We ran HSE06 on GaN (wurtzite), Sb content 4.17% of cation sites (stress-free, one quasi-random Ga46Sb2N48 cell, single domain) (remark: not checked against measurements) and found that its elastic constant C11 is 343 GPa, its elastic constant C12 is 128 GPa, its elastic constant C13 is 97 GPa, its elastic constant C33 is 370 GPa and its elastic constant C44 is 93 GPa.
We ran PBEsol at r2SCAN's lattice on C on Si's site next to S on O's site in alpha-quartz SiO2 (P3221) (charge +1, C1 symmetry, local vibrational mode: the 2nd highest of 2) (remark: its lab check passed, but had no case like this) and found that its harmonic wavenumber is 1437 cm-1.
When gaseous GaMe2(dmp)⁺ (doublet, cation of: (3-dimethylaminopropyl)dimethylgallium) is calculated with ωB97X-D3(BJ), the zero-point energy is 6.566 eV.
We ran r2SCAN on an O vacancy with added F near the HfO2/Si(001) interface (0.3 Å into the amorphous HfO2 from interface 1, the upper (001) face of Si against HfO2) (remark: one site in one model; a metastable level in HSE06; the same calculation in HSE06 missed its lab check) and found that its transition level above valence band of Si (0/-1) is 0.51 eV.
We ran vdW-DF2 on W(CO)6 adsorbed on Ru(0001), with a quarter layer of O in hcp hollows (2×2) (coverage 0.99 per nm², reacted: split into WC5O5 (on Ru) and CO (on Ru), 1 W-C bond opened) (remark: not checked against measurements; other products may be lower) and found that its reactive adsorption energy from the gas (negative if exothermic) is -1.14 eV.
When the gas-phase dissociative electron attachment e⁻ + TaF4(NHMe) → TaF3(NHMe)⁻ + F is calculated with B2GP-PLYP-D3(BJ)//ωB97X-D3(BJ) (remark: not checked against measurements), the thermochemical threshold energy at 0 K is 4.87 eV.
We ran rev-vdW-DF2 on solid Si5H8Cl4 (SMILES Cl[SiH2][Si]([SiH2]Cl)([SiH2]Cl)[SiH2]Cl) (molecular crystal, space group I-4, 1 formula unit per primitive cell) (remark: this method missed its lab check on differences between like compounds; melting and decomposition are ignored; a very soft mode may overstate the entropy and pressure; this functional's sublimation energies depend on the pseudopotentials) and found that its log10 of the vapor pressure in Pa (25 °C) is -0.2, its log10 of the vapor pressure in Pa (75 °C) is 2.7, its log10 of the vapor pressure in Pa (125 °C) is 4.9 and its sublimation temperature at a vapor pressure of 1 Torr is 336 K.
We ran ωB97M(2)//PBE0-D3(BJ) on the gas-phase reaction Si(allyl)H3 → SiH3 + allyl (remark: not checked against measurements) and found that its bond dissociation enthalpy at 298 K is 307.0 kJ/mol.
When polar orthorhombic ZrO2 (space group 29) with cation-site Al at 6.25% and compensating O vacancies on 1.56% of the O sublattice ((001) film at -2% biaxial strain, one quasi-random Zr30Al2O63 cell, lowest unconstrained path found for polarization reversal in 32 formula units) is calculated with r2SCAN+rVV10 (remark: not checked against measurements), the switching barrier is 30.6 meV per formula unit.
When Se on C's site in 3C-SiC (F-43m) (charge +2, no free-carrier scattering, 1e20 defects/cm³) is calculated with HSE06 (partly with r2SCAN force constants) + T-matrix and Boltzmann transport (remark: the same calculation in r2SCAN missed its lab check on dopants that give free carriers; the defect's scattering is probably a little low), the mean phonon-defect scattering rate from the force-constant change alone (2 THz) is 0.046 ns⁻¹, the mean phonon-defect scattering rate from the force-constant change alone (3 THz) is 0.27 ns⁻¹, the mean phonon-defect scattering rate from the force-constant change alone (4 THz) is 1.1 ns⁻¹, the mean phonon-defect scattering rate from the force-constant change alone (6 THz) is 9.9 ns⁻¹, the mean phonon-defect scattering rate from the force-constant change alone (8 THz) is 100 ns⁻¹ and the mean phonon-defect scattering rate from the force-constant change alone (12 THz) is 65 ns⁻¹.
We ran transition-state theory on rev-vdW-DF2//r2SCAN+rVV10 on the reaction O-H* + Hf(NMe2)4 → O-Hf(NMe2)3* + HNMe2 (Hf(NMe2)4 = tetrakis(dimethylamido)hafnium) at a full inhibitor layer of ethanol (bound by EtOH + OH* → C2H5O* + H2O; 5.6 per nm²), less one molecule per cell, on native copper oxide modeled as Cu2O(100) with 5.6 bridging OH nm⁻² (1.43 nm² cell, gas at 10 Pa) (remark: not checked against measurements; with estimated vibrations) and found that its Arrhenius activation energy of the reaction from the adsorbed state (250 °C) is 1.21 eV, its log10 of the rate constant of the reaction from the adsorbed state in s⁻¹ (250 °C) is -2.8, its log10 of the reverse rate constant in s⁻¹ (250 °C) is 8.7 and its log10 of the reaction probability per collision (250 °C) is -17.6.
When the dissociative (e,2e) reaction of gas-phase CFCl2I leading to neutral CCl2I and the F⁺ ion is calculated with PBE0-D3(BJ)//ωB97X-D3(BJ), the thermochemical threshold energy at 0 K is 21.67 eV.
When the (H_{i}–O_{i}) defect complex in InGaZnO4 (indium gallium zinc oxide) (P2/m, #10) (Ga and Zn ordered in rows, charge -1, C1 but nearly Cs symmetry, local vibrational mode: the highest of 4 found about its light atoms, mainly a stretch of O-H) is calculated with r2SCAN (remark: the defect has a further local mode, which wasn't calculated), the anharmonic fundamental wavenumber (along this mode alone) is 3616 cm-1, the anharmonic first-overtone wavenumber is 7056 cm-1, the anharmonic fundamental wavenumber (with D in place of H) is 2662 cm-1, the anharmonic H/D wavenumber ratio is 1.359 and the anharmonic change of the wavenumber (from the harmonic one) is -4.6 %.
When V_{Ti}-mediated Ta_{Ti} diffusion in TiN (titanium nitride) (path: the lowest for long-range travel) is calculated with r2SCAN (remark: not checked against measurements), the migration barrier is 4.86 eV, the migration volume (positive if pressure raises the barrier) is 7.1 Å³, the slope of the migration barrier with tensile biaxial strain in the (001) plane (minimum over orientations) is -360 meV/%, the slope of the migration barrier with tensile biaxial strain in the (001) plane (maximum over orientations) is -130 meV/%, the slope of the migration barrier with tensile strain under uniaxial stress along [100] (minimum over orientations) is -148 meV/% and the slope of the migration barrier with tensile strain under uniaxial stress along [100] (maximum over orientations) is 41 meV/%.
When the reaction hfac* → CF3C(O)CC(CF3)O* + H* on Ir(111) (hfac: hexafluoroacetylacetonate) is calculated with optB88-vdW//rev-vdW-DF2 (remark: not checked against measurements), the reaction energy (each species adsorbed separately) is -0.10 eV.
We ran HSE06 on a P_{O} center in MgO (magnesium oxide) (net spin 1 μB at charge +2 and 2 μB at charge +1) (remark: one charge is never the lowest (negative U); a lower electronic state was found; one vibration describes it poorly; such values missed their lab check) and found that its Huang Rhys factor (charge +2, from the geometry of charge +1) is 24, its effective phonon energy (charge +2, along the +2/+1 configuration coordinate) is 69 meV, its Huang Rhys factor (charge +1, from the geometry of charge +2) is 83, its effective phonon energy (charge +1, along the +2/+1 configuration coordinate) is 37 meV and its emission width at 0 K (electron capture at charge +2) is 0.68 eV.
When the reaction O-H* + HfCp(NMe2)3 → O-Hf(C5H5)(NMe2)2* + HNMe2 (HfCp(NMe2)3 = (cyclopentadienyl)tris(dimethylamido)hafnium) at a full inhibitor layer of ethanol (bound by EtOH + OH* → C2H5O* + H2O; 5.9 per nm²) on a-HfO2 with an OH site density of 6.7 sites/nm² (1.19 nm² cell) is calculated with HSE06-D3(BJ)//r2SCAN+rVV10 (remark: not checked against measurements; a surface atom is drawn up, over an unknown barrier; one patch of a glass that a learned potential made), the reaction energy (from the separated reactants to the adsorbed products) is 1.11 eV and the reaction energy (from the separated reactants to the separated products) is 0.56 eV.
We ran PBE0-D3(BJ)//ωB97X-D3(BJ) on the gas-phase dissociative ionization e⁻ + Si(OH)(OEt)3 → Si(OH)(OEt)2⁺ + OEt + 2 e⁻ (remark: not checked against measurements; a structure keeps a stray imaginary mode) and found that its thermochemical threshold energy at 0 K is 11.13 eV.
We ran B2GP-PLYP-D3(BJ)//ωB97X-D3(BJ) on the gas-phase dissociation Me2NNH2 → CH3N(CH2)NH2 + H (parent molecule: 1,1-dimethylhydrazine) (remark: not checked against measurements) and found that its bond dissociation energy at 0 K is 3.85 eV.
We ran r2SCAN on Sb on Rh's site at the coherent twin boundary on (111) in Rh (Fm-3m, #225) (remark: this method missed its lab check) and found that its change in the fault energy per 1% of sites (estimated for a dilute random solution) is -3.6 mJ/m².
We ran HSE06-D3//r2SCAN+rVV10 on MeSO3H adsorbed on Si(100)-(2×1), with one OH and one H on each dimer, and every OH on the same side of the row (coverage 0.85 per nm², intact) (remark: not checked against measurements; at best metastable, as a reacted form is lower in r2SCAN+rVV10) and found that its adsorption energy (negative if bound) is -0.95 eV.
When the bimolecular gas-phase exchange SiH2Cl2 + Al(CH3)3 → SiHCl2CH3 + AlH(CH3)2 is calculated with transition-state theory with Eckart tunneling on ωB97M-V//ωB97X-D3(BJ) (remark: not checked against measurements), the log10 of the rate constant in cm³ molecule⁻¹ s⁻¹ (100 °C, high-pressure limit) is -24.9, the log10 of the rate constant in cm³ molecule⁻¹ s⁻¹ (200 °C, high-pressure limit) is -22.9, the log10 of the rate constant in cm³ molecule⁻¹ s⁻¹ (300 °C, high-pressure limit) is -21.5 and the log10 of the rate constant in cm³ molecule⁻¹ s⁻¹ (400 °C, high-pressure limit) is -20.5.
We ran optB88-vdW//rev-vdW-DF2 on the elementary step MoCl4* + * → MoCl3* + Cl* on tetragonal MoSi2(112) with Si termination (remark: this method puts whole depositions too far uphill) and found that its reaction energy (each species adsorbed separately) is -1.99 eV.
We ran HSE06 on r2SCAN geometries on an O atom (bonded to 4 In at 2.10 to 2.28 Å) in amorphous In-Ga-Zn oxide (In:Ga:Zn = 2:1:1) (defect-free, quenched sample 4) (remark: such values missed their lab check; a learned potential made the glass) and found that its quadrupole coupling C_Q of ¹⁷O is 3.92 MHz.